Simulation summary

* Fe$_{3}$Mn$_{4}$ZnN$_{8}$ in P$\bar{4}$m2, no. 115: r2SCAN density 5.40 g/cm3, energy relative to the most stable decomposition products 50 meV atom⁻¹, cohesive energy 4.47 eV/atom, DOS at the Fermi level 0.28 per eV per atom
* V$_{2}$NiLi$_{6}$O$_{6}$F$_{3}$ in P$\bar{3}$1m, no. 162: r²SCAN+U density 3.82 g/cm3, energy relative to the most stable decomposition products 36 meV atom⁻¹
* InS (indium(II) sulfide) in Pnnm, no. 58: r2SCAN density 4.90 g/cm3, energy relative to the most stable decomposition products -38 meV atom⁻¹; vs expt.: density 5.18 g/cm³
* YSr$_{2}$N$_{2}$ in R$\bar{3}$m, no. 166: r2SCAN density 4.31 g/cm3, energy relative to the most stable decomposition products 63 meV atom⁻¹, cohesive energy 4.59 eV/atom, DOS at the Fermi level 0.15 per eV per atom